Rb2S4SnTh (P2/m), neutral Th self-interstitial, 32-atom simulation cell, with respect to the elemental phases by HSE06 (remark: doubtful: it includes the strain energy of another functional's geometry) → energy of formation -0.9 eV
Co4Sc3Ta (P4/mmm), neutral Ta-on-Co antisite defect (8-fold site), 32-atom simulation cell, with respect to the elemental phases by PBEsol → energy of formation 2.9 eV
Ge4Ir (C2/c), neutral Ir self-interstitial, supercell size: 30 atoms, chemical potential limit: Ir-rich by r2SCAN+SOC (remark: doubtful: the cells may differ in a second way, such as a distortion that only some of them made, so their differences needn't come from the stated change) → energy of formation -0.1 eV
Pd3CuZn2 (P4/mmm), neutral Pd vacancy (next to 4 Cu, 6 Pd and 4 Zn), 24-atom cell, from the pure elements by PBEsol → energy of formation 1.6 eV